Computed values

BiO2 in C2/c, no. 15, ε_[001] = +3%, uniaxial
functional: r2SCAN+D4
E_strained − E_unstrained: 4.070 meV/atom
uniaxial normal stress (compression negative): 2.863 GPa

LiVCoAl in F-43m, no. 216, -2.4% isotropic strain within the (001) plane
functional: vdW-DF-cx
E_strained − E_unstrained: 11.95 meV/atom
average in-plane stress (tensile positive): -6.815 GPa

RbMgAgTe2 in I-4m2, no. 119, +1% strain along [001], no Poisson relaxation
functional: SCAN
E_strained − E_unstrained: 0.243 meV/atom
uniaxial normal stress (compression negative): 0.367 GPa

chalcostibite CuSbS2, ε_[010] = -0.8%, uniaxial
functional: PBEsol
E_strained − E_unstrained: 0.343 meV/atom
uniaxial normal stress (compression negative): -0.687 GPa